First-principles data

Q: What does r²SCAN give for cubic ScIrPtAl intermetallic (F4̄3m)?
A: The number of 3p electrons per aluminum atom in filled states is 2.3 and the occupied Al 3p band center relative to the Fermi level is -4.35 eV.

Task: estimate the r²SCAN result for tetragonal W₄Cr₅ intermetallic (I4/mmm).
Answer: number of 5d electrons per tungsten atom in filled states 5.0, occupied W 5d band center relative to the Fermi level -2.98 eV, number of 3d electrons per chromium atom in filled states 5.0 and occupied Cr 3d band center relative to the Fermi level -2.35 eV